According to ωB97M-V//r²SCAN+rVV10, the reaction MgCl* + F* + HCl(g) → MgCl2* + HF(g) at a top Mg atom (originally bonded to 3 O and 3 F) on fluorinated MgO(111), with 13.1 F per nm² (in-plane supercell area: 1.22 nm2) (remark: not checked against measurements; a state may be metastable) has a ligand uptake energy (negative = exothermic) of 0.81 eV. According to DFT (LDA), wurtzite-structure ZnO with 25% of its cation sites occupied by Be (-1% biaxially strained (0001) film, disorder represented by a single Zn36Be12O48 SQS, concerted polarization flip through the flat-layered hexagonal structure) (remark: the same calculation in r2SCAN+rVV10 missed its lab check; real films switch at far lower fields) has an E_c (intrinsic, max. path slope, forward) of 38.2 MV/cm and an intrinsic switching field from the maximum slope of the energy path, backward of 39.4 MV/cm.